Calculated properties

We ran r2SCAN+SOC on a (100)-oriented surface of ZrPS in P4/nmm, #129 (film thickness 7.1 Å) and found that its E_vac − E_VBM is 4.79 eV. We ran DFT-HSE06 on the neutral Bi vacancy in a sheet of BiRhBr6 (32-atom host supercell) and found that its E_vac − E_VBM is 7.24 eV. We ran DFT-r2SCAN on a (010)-oriented surface of Ag2GeS3 in Cc, #9 (film thickness 6.0 Å) and found that its E_vac − E_VBM is 6.00 eV. We ran HISS on a freestanding sheet of ZrS2Br2 in P-1, #2 (2L) and found that its E_vac − E_VBM is 7.10 eV. When a sheet of CdSbI in P21/m (1 layer) is calculated with HSE06+D3(BJ), the E_vac − E_VBM is 5.61 eV. When the (11-20) surface of Ga2Al2NP3 in P3m1 (3.7 Å film) is calculated with HSE12, the E_vac − E_VBM is 6.54 eV. When a (11-20)-oriented film of Cs2KI3 (≈10-Å-thick layer, film plane {110} in the underlying cubic frame, outermost Cs exchanged for Rb) is calculated with DFT-HSE06, the E_vac − E_VBM is 5.99 eV. We ran DFT-PBEsol on a (001)-oriented surface of TiMnO4 in P2/c, #13 (film thickness 7.3 Å) (remark: not the ground state) and found that its E_vac − E_VBM is 6.10 eV. We ran MS1 on a (110)-oriented surface of LuTaO4 in C2/m, #12 (film thickness 11.3 Å) and found that its E_vac − E_VBM is 6.64 eV. We ran DFT-r2SCAN on a (110)-oriented surface of Ag2HgGeS2Se2 in Fmm2, #42 (film thickness 8.6 Å) and found that its E_vac − E_VBM is 5.96 eV. When a (010)-oriented surface of ordered Mg0.4Cd0.6S0.4Se0.6 in Cm, #8 (film thickness 6.3 Å) is calculated with DFT-r2SCAN, the E_vac − E_VBM is 6.16 eV. When a freestanding sheet of ordered W0.5Mo0.5S1.5Se0.5 in Pmn21, #31 (2L) is calculated with r2SCAN+D3(BJ) (remark: doubtful), the E_vac − E_VBM is 5.83 eV. When a (100)-oriented surface of YAgSnTe3 in P21/m, #11 (film thickness 8.5 Å) is calculated with DFT-r2SCAN, the E_vac − E_VBM is 4.30 eV. We ran r2SCAN+D3(BJ) on a (010)-oriented surface of GaO in Immm, #71 (film thickness 9.9 Å) and found that its E_vac − E_VBM is 5.53 eV. When the (11-20) surface of TlGeSbBr6 in P312 (14.3 Å film) is calculated with DFT-r2SCAN, the E_vac − E_VBM is 6.30 eV. We ran HSE06+D3(BJ) on a sheet of Ta2W2O11 in R-3m (1 layer) and found that its E_vac − E_VBM is 10.07 eV. When the (001) surface of Sr2CdO3 in Immm (10.4 Å film) is calculated with DFT-HSE06, the E_vac − E_VBM is 3.37 eV. When a (010)-oriented surface of La2ZnPtO6 in P21/c, #14 (film thickness 8.6 Å) is calculated with DFT-r2SCAN, the E_vac − E_VBM is 5.35 eV. When a (100)-oriented surface of Ag2ZnSiO4 in I-4, #82 (film thickness 9.9 Å) is calculated with DFT-HSE06, the E_vac − E_VBM is 7.11 eV. We ran DFT-r2SCAN on a (010)-oriented surface of K2PdS2 in Cmc21, #36 (film thickness 22.9 Å) and found that its E_vac − E_VBM is 3.23 eV. When a (100)-oriented surface of ordered CdS0.6Te0.4 in Imm2, #44 (film thickness 6.5 Å) is calculated with DFT (LDA), the E_vac − E_VBM is 5.79 eV. When the (010) surface of La3ScO6 in Amm2 (4.7 Å film) is calculated with r2SCAN+D3(BJ) (remark: doubtful: the cell's symmetry or starting geometry may have kept it from a lower structure), the E_vac − E_VBM is 3.94 eV. We ran DFT-PBEsol on a (100)-oriented surface of SrO2 in Immm, #71 (film thickness 14.7 Å) and found that its E_vac − E_VBM is 3.26 eV. When a (11-20)-oriented surface of CsLaSTe in R3m, #160 (film thickness 8.9 Å) is calculated with DFT-PBEsol, the E_vac − E_VBM is 4.11 eV. When a (110)-oriented surface of ordered HgSe0.5Te0.5 in Pmn21, #31 (film thickness 12.0 Å) is calculated with TASK, the E_vac − E_VBM is 5.59 eV. When a (11-20)-oriented surface of Fr2HCl in R-3m, #166 (film thickness 14.2 Å) is calculated with HSEsol, the E_vac − E_VBM is 4.06 eV. When a (010)-oriented surface of ZrCuGaSe3 in Cmcm, #63 (film thickness 13.4 Å) is calculated with DFT-HSE06, the E_vac − E_VBM is 5.01 eV. When a (11-20)-oriented surface of ordered Cd0.5Hg0.5S0.25Se0.75 in P3m1, #156 (film thickness 6.4 Å) is calculated with HISS, the E_vac − E_VBM is 6.55 eV. When a (100)-oriented surface of MnBiS2Br in C2/m, #12 (film thickness 18.7 Å) is calculated with DFT (LDA) (remark: not the ground state), the E_vac − E_VBM is 4.14 eV. We ran DFT-HSE06 on a (110)-oriented surface of Sr2AuSb in Fm-3m, #225 (film thickness 13.7 Å) and found that its E_vac − E_VBM is 3.31 eV. When a (10-10)-oriented film of KCoCl3 (~12 Å thick, indexed on the ordered crystal's axes, outermost K replaced by Rb) is calculated with DFT-r2SCAN, the E_vac − E_VBM is 5.09 eV. We ran SG4 on the (110) surface of CdSbO2Cl in P21/m (9.9 Å film) and found that its E_vac − E_VBM is 6.19 eV.